Calculated properties

* Ga3B3As4Sb2 (space group #156): r²SCAN formation energy 0.08 eV/atom
* Nb2Pt7 (space group C2/m): GGA-PBEsol (remark: doubtful: it relaxed to a cell whose proportions differ from the given one's by over 8%) density of states within about 0.2 eV of the Fermi level 0.808 states/eV per atom